Simulation summary

CeZnSbO [P4/nmm], (100) surface, 4.1 Å film by PET-OMat-S (machine-learned potential) → surface energy 0.44 J/m²
gray arsenic, isolated sheet, 4 layers by rev-vdW-DF2 (remark: doubtful) → cleavage energy 0.65 J/m²
HfTiGe2Si2 [F222, #22] by r²SCAN → density of states within about 0.4 eV of the Fermi level 0.333 states/eV per atom
ordered SnS0.25Se1.75 [Pm, #6], isolated sheet, 1 layer by r2SCAN+D3(BJ)-ATM → cleavage energy 0.24 J/m²
PtNiCuAl2 [P3m1], neutral Pt vacancy, 30-atom cell, from the pure elements by AM05 (remark: doubtful: it includes the strain energy of another functional's geometry) → formation energy 2.51 eV
Y3ScB8 [P6/mmm] by MACE-MPA-0 (machine-learned potential) → bulk modulus 167 GPa
Sb2NbAsO10 [Amm2, #38] by LDA → volume 15.1 Å³ per atom
AgO4I [I-42m, #121], (110) surface, 14.7 Å film by HSE06@PBE → electron affinity 6.01 eV
HfNb3N4 [Imm2, #44], neutral niobium on the hafnium site, 32-atom cell by revTPSS → density of states within about 0.4 eV of the Fermi level 0.286 states/eV per atom
LuAP [R3c, #161] by PBEsol (remark: doubtful: the cell isn't fully relaxed) → hole mass (harmonic mean over directions) 0.894 m_e
Mn2Fe3Ni7 [Fmmm, #69] by PBEsol (remark: doubtful: it relaxed to a cell whose proportions differ from the given one's by over 8%) → density of states within about 0.4 eV of the Fermi level 1.134 states/eV per atom, spin polarisation near the Fermi level -2.84 %, largest spin moment on one atom 2.641 μB
Al4SiO8 [C2/m], (001) surface, 7.4 Å film by PBEsol → calculated band gap 2.41 eV; vs measured: bulk Al4SiO8 (mullite, Pbam): band gap = 7.7 eV (single crystal, 2:1-mullite)
ordered Si1.5Ge1.5N4 [C2, #5] by PBE (remark: doubtful) → hole mass (harmonic mean over directions) 1.388 m_e
Heusler TiAlRu2 [Fm-3m] by r²SCAN (remark: doubtful: the average over energy may be far from the value at the Fermi level itself, and can even change the other way) → density of states within about 0.4 eV of the Fermi level 0.699 states/eV per atom
MoPb2 [P3112, #151], indium on the lead site, 1 in 18 by PBEsol → substitution energy -0.73 eV
theta-TaN [P-6m2], (11-20) surface, 8.8 Å film by LDA (VWN) (remark: doubtful: it includes the strain energy of another functional's geometry) → surface energy 3.61 J/m²
Pd2GeSi [P21], (100) surface, 9.9 Å film by r²SCAN → work function 4.60 eV
Zn3S2Se [P3m1], (11-20) surface, 7.7 Å film by HSE06 → calculated band gap 3.46 eV
Si2As2O [Cmc21, #36], (010) surface, 12.6 Å film by HSE06@PBE → calculated band gap 1.14 eV
LaBC [I4mm, #107], (100) surface, 9.9 Å film by LDA+SOC → surface energy 0.80 J/m²
RbKSeBr3Cl3 [R3m, #160] by r2SCAN+D3(BJ) → volume 29.3 Å³ per atom
CdZn2S2Se [I-4m2, #119], (100) surface, 9.9 Å film by PBEsol+D3(BJ) → electron affinity 4.10 eV
nickel(II) oxide [Fm-3m, #225], (001) surface, 6.1 Å film by rigid-ion Morse (force field) (remark: not the ground state) → surface energy 1.11 J/m²
In3AlSbP3 [Pmm2] by MACE-MPA-0 (machine-learned potential) → volume 27.1 Å³ per atom